Within r²SCAN+rVV10, C13H11CdCl2NO5 (10-1) in P21, No. 4 (outermost layer H, subsurface H (out of HCl), CN, H (out of C2H), C2H2 (out of C2H3), 3 C, H, H (out of C2H3), 2 C (out of C2H), Cl (out of HCl) and Cl, from the bulk band edges) is found to have an electron affinity of 1.58 eV.
Within HSE06, the (010) surface of AlVW2O8 in P2/c (ending in 4 O over AlV, from the bulk band edges) is found to have an electron affinity of 3.28 eV.
M'-lutetium tantalate (10-1) (outermost layer O, subsurface LuTaO2, from the bulk band edges) was studied in r2SCAN, where its electron affinity equals 2.84 eV.
Within HSE06, the (001) surface of calcium hafnium sulfide (CaHfS3) in Pnma, No. 62 (outermost layer 2 S, subsurface S, from the bulk band edges) is found to have an electron affinity of 4.13 eV.